## amorphous SiO$_{2}$ surface with 4.1 OH nm⁻², etch step (*O)3Si(OH) + HF(g) + HF(g) → (*O)2SiF(OH) + *OH + HF(g) (HF breaking the Si-O back bond, with a second HF as the proton's relay), at a site where one Si atom starts bonded to O at 1.60, O at 1.63, O at 1.64, O at 1.64 Å, 1.45 nm² cell
rev-vdW-DF2//r2SCAN+rVV10 results
remark: not checked against measurements; a better way to the gas may need less; one patch of a glass that a learned potential made; one site of one small amorphous model; the surface is metastable, as it has a lower form
desorption energy of the gaseous product: 0.20 eV